crystal; symmetry; case; functional; remark; result
Zn3Al2Ge3N8; Pm; -0.8% uniaxial strain along [100]; PBEsol; -; "mean density of states in a window of roughly ±0.4 eV centred on EF 0.144 states/eV per atom; strain energy per atom 0.470 meV per atom; uniaxial stress (+ tensile, − compressive) -1.446 GPa"
LaCoAl4; Pmma; -2.4% uniaxial strain along [001], other dimensions held; PBEsol; -; "mean density of states in a window of roughly ±0.4 eV centred on EF 0.296 states/eV per atom; strain energy per atom 5.648 meV per atom; uniaxial stress (+ tensile, − compressive) -4.365 GPa"
CuCdSnO3; #99; -; r²SCAN+D3(BJ); -; mean density of states in a window of roughly ±0.4 eV centred on EF 0.227 states/eV per atom
MnCuAlSn; #99; +2.4% (001) biaxial strain; PBE; -; "mean density of states in a window of roughly ±0.4 eV centred on EF 0.628 states/eV per atom; max. atomic spin moment ms 2.537 μ_B"
Chevrel-phase NaMo6Se8; -; at a pressure of 8 GPa; r²SCAN+rVV10; -; mean density of states in a window of roughly ±0.4 eV centred on EF 0.488 states/eV per atom
CoWP; Pnma; +3.6% shear strain between [010] and [001]; PBEsol; -; "mean density of states in a window of roughly ±0.4 eV centred on EF 0.621 states/eV per atom; strain energy per atom 6.073 meV per atom; σ_shear 4.498 GPa"
HfZr7N8; I4/mmm; +2% uniaxial strain along [100]; PBE; -; "mean density of states in a window of roughly ±0.4 eV centred on EF 0.333 states/eV per atom; strain energy per atom 7.318 meV per atom; uniaxial stress (+ tensile, − compressive) 9.371 GPa"
ScB2P3; Cmcm; -; LDA; -; mean density of states in a window of roughly ±0.4 eV centred on EF 0.312 states/eV per atom
BaFeO3; #221; spin-restricted; PBEsol; doubtful; "mean density of states in a window of roughly ±0.4 eV centred on EF 1.185 states/eV per atom; energy relative to the ferromagnetically initialized state 924.3 meV per Fe atom"
Mo4AlSe8; #216; starting from the F-43m structure; SCAN; doubtful; "mean density of states in a window of roughly ±0.4 eV centred on EF 0.355 states/eV per atom; degree of spin polarisation around EF -43.66 %"
W3MoS2Te6; Pm; -3.6% uniaxial strain along [100]; LDA; -; mean density of states in a window of roughly ±0.4 eV centred on EF 0.265 states/eV per atom
ordered Si0.5Sn0.5; #156; -; PBE; -; mean density of states in a window of roughly ±0.4 eV centred on EF 0.162 states/eV per atom